DFT results

At the r2SCAN level, Ni2Pd4Ge3 (Amm2) shows an electronic density of states near the Fermi level (within about 0.4 eV) of 0.334 states/eV per atom and a ΔE_mix vs. P-62m Pd2Ge and P-62m Ni2Ge of 86.34 meV atom⁻¹. According to r2SCAN, tetragonal Hf2TiGe2 (P4/mbm) has a C33 of 236.1 GPa, a C44 of 118.9 GPa, a Poisson's ratio (Hill) of 0.228, a longitudinal wave speed c_L in a polycrystal of 5.178 km s⁻¹, a transverse wave speed c_T in a polycrystalline solid of 3.075 km s⁻¹ and a Debye temperature (elastic) of 387.5 K. According to SCAN, a neutral niobium-on-tantalum antisite (site 2 of 2) in monoclinic Ta2NbWSi8 (P2/m) (24-atom cell) has an electronic density of states near the Fermi level (within about 0.4 eV) of 0.257 states/eV per atom. At the MACE-MPA-0 (machine-learned potential) level, the (001) surface of Fe2IrRh6 (C2/m) (12.9 Å film) shows a specific surface energy of 2.08 J m⁻². At the r2SCAN-L level, a neutral Zr vacancy in ZrIrIn5 (P4/mmm) (28-atom cell, from the pure elements) (remark: doubtful: it includes the strain energy of another functional's geometry) shows an E_form of 0.15 eV. According to MN12-SX, monoclinic Mg2Zn2Te3Se (Pm) has a calculated energy gap of 2.44 eV. At the HSE06 level, orthorhombic SrAg2SnS4 (I222) shows a calculated energy gap of 1.20 eV. According to PBEsol, the neutral gold vacancy in tetragonal Sr2AuBi (P4/mmm) (32-atom cell, from the pure elements) has an E_form of 0.73 eV. At the BLYP level, beta-LiPb shows an electronic density of states near the Fermi level (within about 0.4 eV) of 0.349 states/eV per atom. At the HSE06 level, arsenic on the aluminum site in YAlO3 perovskite (1 in 8) shows a calculated largest gap near E_F of 4.855 eV and a calculated energy gap between occupied and unoccupied states of 4.855 eV. According to r2SCAN, the neutral scandium vacancy in hexagonal Mg3Sc3Rh2 (P-62m) (24-atom cell) has an electronic density of states near the Fermi level (within about 0.4 eV) of 0.669 states/eV per atom. At the HSE06 level, the neutral cadmium vacancy (site 6 of 7) in rhombohedral Cd7ZnS7Te (R3m) (48-atom cell) (remark: doubtful: the run may have ended in a false, metastable or unconverged electronic or spin state) shows a calculated largest gap near E_F of 1.130 eV and a calculated energy gap between occupied and unoccupied states of 0.000 eV. At the HSE06+D3 level, monoclinic Sn2PtSe4S2 (C2/m) shows a direction-averaged hole mass m_h (harmonic mean) of 0.633 m_0 and a ΔE_mix vs. C2/m Sn2PtS6 and C2/m Sn2PtSe6 of 24.66 meV atom⁻¹. At the r2SCAN level, hexagonal PbS (P6_3/mmc) shows a bulk elastic modulus of 56 GPa. Experimentally, PbS (cubic, Fm-3m) has a bulk modulus of 62 GPa (293 K, polycrystal average from single-crystal data). According to r2SCAN, indium on the zinc site (site 1 of 3) in tetragonal MgCdZn6S8 (P-42m) (1 in 12) has a substitution energy of 1.80 eV. According to r2SCAN, the neutral tin vacancy in hexagonal Pd6Sn2Te (P-62m) (27-atom cell) has an average nearest-neighbor outward relaxation at the defect site of -0.075 Å and a maximum host-atom displacement of 0.411 Å.